| Formula | Space group | Theory | Result |
|---|---|---|---|
| orthorhombic Y2Au3Zn2 | Cmcm | r2SCAN meta-GGA | states at Fermi level with spin-orbit coupling 0.51 per eV per atom |
| rhombohedral CaSc2MgAu4 | R-3m | r2SCAN meta-GGA | states at Fermi level with spin-orbit coupling 0.60 per eV per atom |
| AgMg2SnSe4 | I-42m | r2SCAN+rVV10 | states at Fermi level with spin-orbit coupling 0.31 per eV per atom |
| orthorhombic AuSn5 | Cmmm | r2SCAN meta-GGA | states at Fermi level with spin-orbit coupling 0.47 per eV per atom |
| tetragonal CaIrGe2Si | I4mm | r2SCAN meta-GGA | states at Fermi level with spin-orbit coupling 0.34 per eV per atom |
| Ba8RhAu2Zn | P2/m | r2SCAN meta-GGA | states at Fermi level with spin-orbit coupling 0.67 per eV per atom |
| BaSnGe | P63/mmc | r2SCAN meta-GGA | states at Fermi level with spin-orbit coupling 0.10 per eV per atom |
| orthorhombic YHfRh | Imma | r2SCAN meta-GGA | states at Fermi level with spin-orbit coupling 0.79 per eV per atom; cohesive energy with spin-orbit coupling 5.71 eV/atom |
| orthorhombic La6Zn5Bi | Cmmm | r2SCAN meta-GGA | states at Fermi level with spin-orbit coupling 0.70 per eV per atom |
| tetragonal La2Pd4Sn3Sb | P-4m2 | r2SCAN meta-GGA | states at Fermi level with spin-orbit coupling 0.58 per eV per atom |
| monoclinic Fe2Pt5 | C2/c | r2SCAN meta-GGA | states at Fermi level with spin-orbit coupling 0.64 per eV per atom; cohesive energy with spin-orbit coupling 5.21 eV/atom |
| cubic HfRhSn | F-43m | r2SCAN meta-GGA | states at Fermi level with spin-orbit coupling 1.21 per eV per atom |